Calculated properties

Within r²SCAN+rVV10, K2TlRhCl6 [R-3] is found to have a hole effective mass m_h* in the (001) plane of 4.0 m₀ and a hole effective mass along [001] of 3.5 m₀.
Within r²SCAN+U, FeAmO3 (iron americium oxide) [No. 62] is found to have a m_h* (∥ b) of 2.1 m₀, a m_h* along a of 4.1 m₀ and a hole effective mass along [001] of 4.3 m₀.
RbKSrCl4 (rubidium potassium strontium chloride) [No. 107] was studied in r²SCAN+rVV10, where its hole effective mass m_h* in the (001) plane equals 6.4 m₀ and its hole effective mass along [001] equals 4.2 m₀.
Within r2SCAN, Ag3PO4 [No. 31] is found to have a m_h* along a of 1.3 m₀, a m_h* (∥ b) of 3.1 m₀ and a hole effective mass along [001] of 15 m₀.